1. titanium niobium silicide TiNbSi₂ (R-3m): DFT-PBEsol resistivity times mean free path, ρλ (in the basal plane) 12.31 10⁻¹⁶ Ω m², resistivity times mean free path, ρλ (along c) 18.21 10⁻¹⁶ Ω m²
2. Ti₂AgAl intermetallic (P4/mmm): DFT-PBE resistivity times mean free path, ρλ (in the basal plane) 7.271 10⁻¹⁶ Ω m², resistivity times mean free path, ρλ (along c) 16.86 10⁻¹⁶ Ω m²
3. zirconium ditelluride (P-3m1): DFT (LDA) resistivity times mean free path, ρλ (in the basal plane) 22.46 10⁻¹⁶ Ω m², resistivity times mean free path, ρλ (along c) 61.36 10⁻¹⁶ Ω m²
4. L11 PtCu, 12 GPa: DFT-PBEsol resistivity times mean free path, ρλ (in the basal plane) 6.361 10⁻¹⁶ Ω m², resistivity times mean free path, ρλ (along c) 13.85 10⁻¹⁶ Ω m²
5. tungsten silicide WSi (P-6m2): DFT-PBEsol resistivity times mean free path, ρλ (in the basal plane) 20.94 10⁻¹⁶ Ω m², resistivity times mean free path, ρλ (along c) 13.87 10⁻¹⁶ Ω m²
6. D022 titanium trialuminide, 1.5 GPa: DFT-PBEsol resistivity times mean free path, ρλ (in the basal plane) 13.98 10⁻¹⁶ Ω m², resistivity times mean free path, ρλ (along c) 15.05 10⁻¹⁶ Ω m²
7. body-centered tetragonal indium, 2 GPa: DFT-PBE resistivity times mean free path, ρλ (in the basal plane) 6.864 10⁻¹⁶ Ω m², resistivity times mean free path, ρλ (along c) 7.609 10⁻¹⁶ Ω m²
8. dicalcium nitride (R-3m): PBE+D3(BJ) resistivity times mean free path, ρλ (in the basal plane) 21.70 10⁻¹⁶ Ω m², resistivity times mean free path, ρλ (along c) 214.0 10⁻¹⁶ Ω m²
9. hafnium titanium germanide HfTiGe₂ (R-3m): DFT-PBE resistivity times mean free path, ρλ (in the basal plane) 41.27 10⁻¹⁶ Ω m², resistivity times mean free path, ρλ (along c) 32.31 10⁻¹⁶ Ω m²
10. SbAl (I4₁/amd): DFT-PBE resistivity times mean free path, ρλ (in the basal plane) 7.374 10⁻¹⁶ Ω m², resistivity times mean free path, ρλ (along c) 10.60 10⁻¹⁶ Ω m²
11. titanium chromium nitride TiCrN (P3m1): DFT-PBEsol resistivity times mean free path, ρλ (in the basal plane) 12.15 10⁻¹⁶ Ω m², resistivity times mean free path, ρλ (along c) 13.62 10⁻¹⁶ Ω m², Poisson's ratio (Hill average) 0.256, longitudinal speed of sound in a polycrystal 8.291 km/s, transverse speed of sound in a polycrystal 4.752 km/s, elastic Debye temperature 715.5 K
12. platinum monobismuthide (P6₃/mmc), keeping the PtSn lattice: DFT-PBEsol resistivity times mean free path, ρλ (in the basal plane) 8.723 10⁻¹⁶ Ω m², resistivity times mean free path, ρλ (along c) 11.28 10⁻¹⁶ Ω m²
13. niobium vanadium nitride NbVN₂ (P3m1): DFT-PBE resistivity times mean free path, ρλ (in the basal plane) 15.20 10⁻¹⁶ Ω m², resistivity times mean free path, ρλ (along c) 15.77 10⁻¹⁶ Ω m²
14. ZrGa₃ intermetallic (I4/mmm), keeping the TiGa₃ lattice: DFT-PBE resistivity times mean free path, ρλ (in the basal plane) 14.46 10⁻¹⁶ Ω m², resistivity times mean free path, ρλ (along c) 15.54 10⁻¹⁶ Ω m²
15. scandium iridium silicide ScIrSi₃ (I4mm): DFT-PBEsol resistivity times mean free path, ρλ (in the basal plane) 19.11 10⁻¹⁶ Ω m², resistivity times mean free path, ρλ (along c) 19.84 10⁻¹⁶ Ω m², Poisson's ratio (Hill average) 0.364, longitudinal speed of sound in a polycrystal 5.412 km/s, transverse speed of sound in a polycrystal 2.505 km/s, elastic Debye temperature 332.9 K
16. NbSe2 (R3m), on the lattice of NbS2: PBE+D3(BJ) resistivity times mean free path, ρλ (in the basal plane) 10.73 10⁻¹⁶ Ω m², resistivity times mean free path, ρλ (along c) 110.6 10⁻¹⁶ Ω m²
17. tantalum tungsten nitride TaWN (P3m1): DFT-PBE resistivity times mean free path, ρλ (in the basal plane) 7.150 10⁻¹⁶ Ω m², resistivity times mean free path, ρλ (along c) 5.676 10⁻¹⁶ Ω m²
18. hexagonal close-packed magnesium: RPBE resistivity times mean free path, ρλ (in the basal plane) 10.03 10⁻¹⁶ Ω m², resistivity times mean free path, ρλ (along c) 9.058 10⁻¹⁶ Ω m²
19. hcp scandium, 4.5 GPa: DFT-PBE resistivity times mean free path, ρλ (in the basal plane) 13.23 10⁻¹⁶ Ω m², resistivity times mean free path, ρλ (along c) 4.896 10⁻¹⁶ Ω m²
20. zirconium niobium carbide ZrNbC₂ (R-3m): DFT-PBEsol resistivity times mean free path, ρλ (in the basal plane) 11.44 10⁻¹⁶ Ω m², resistivity times mean free path, ρλ (along c) 9.744 10⁻¹⁶ Ω m²
21. AgCuSnBi intermetallic (P3m1): DFT-PBE resistivity times mean free path, ρλ (in the basal plane) 10.31 10⁻¹⁶ Ω m², resistivity times mean free path, ρλ (along c) 18.28 10⁻¹⁶ Ω m²
22. hcp Hf (P63/mmc), at 1.5 GPa: DFT-PBEsol resistivity times mean free path, ρλ (in the basal plane) 15.03 10⁻¹⁶ Ω m², resistivity times mean free path, ρλ (along c) 11.16 10⁻¹⁶ Ω m²
23. W₂Nb intermetallic (I4/mmm): DFT-PBEsol resistivity times mean free path, ρλ (in the basal plane) 8.710 10⁻¹⁶ Ω m², resistivity times mean free path, ρλ (along c) 10.32 10⁻¹⁶ Ω m²
24. molybdenum chromium carbide MoCrC₂ (P-3m1), keeping the MoVC₂ lattice: DFT-PBEsol resistivity times mean free path, ρλ (in the basal plane) 11.79 10⁻¹⁶ Ω m², resistivity times mean free path, ρλ (along c) 11.41 10⁻¹⁶ Ω m²
25. L10 titanium aluminide: vdW-DF-cx resistivity times mean free path, ρλ (in the basal plane) 8.207 10⁻¹⁶ Ω m², resistivity times mean free path, ρλ (along c) 10.33 10⁻¹⁶ Ω m²
26. PtRu₂Ni intermetallic (P-6m2): DFT-PBE resistivity times mean free path, ρλ (in the basal plane) 6.362 10⁻¹⁶ Ω m², resistivity times mean free path, ρλ (along c) 7.753 10⁻¹⁶ Ω m²
27. vanadium niobium carbide VNbC₂ (P-6m2): DFT-PBE resistivity times mean free path, ρλ (in the basal plane) 10.87 10⁻¹⁶ Ω m², resistivity times mean free path, ρλ (along c) 5.791 10⁻¹⁶ Ω m²
28. HfTe2 (P-3m1), at 8 GPa: PBE+D3(BJ) resistivity times mean free path, ρλ (in the basal plane) 15.77 10⁻¹⁶ Ω m², resistivity times mean free path, ρλ (along c) 47.01 10⁻¹⁶ Ω m²
29. tetragonal NiZn: DFT-PBEsol resistivity times mean free path, ρλ (in the basal plane) 13.06 10⁻¹⁶ Ω m², resistivity times mean free path, ρλ (along c) 6.368 10⁻¹⁶ Ω m²
30. Al₃N₂P (P3m1): DFT-PBE resistivity times mean free path, ρλ (in the basal plane) 40.21 10⁻¹⁶ Ω m², resistivity times mean free path, ρλ (along c) 67.59 10⁻¹⁶ Ω m², Poisson's ratio (Hill average) 0.290, Vickers hardness (empirical estimate) 9.170 GPa, longitudinal speed of sound in a polycrystal 8.453 km/s, transverse speed of sound in a polycrystal 4.596 km/s
31. RuIr intermetallic (P-6m2): DFT-PBE resistivity times mean free path, ρλ (in the basal plane) 5.085 10⁻¹⁶ Ω m², resistivity times mean free path, ρλ (along c) 4.715 10⁻¹⁶ Ω m²
32. Ir₂GeSi (P4/mmm): DFT-PBEsol resistivity times mean free path, ρλ (in the basal plane) 10.31 10⁻¹⁶ Ω m², resistivity times mean free path, ρλ (along c) 6.997 10⁻¹⁶ Ω m²